First-principles data

Compound & Symmetry & Functional & Shortest wavelength with anomalous dispersion in a waveguide [nm] \\
\hline
monoclinic Ca1 O12 Sr3 Ti4 & C2, #5 & MPB, on r²SCAN with the gap of HSE06 & 686 \\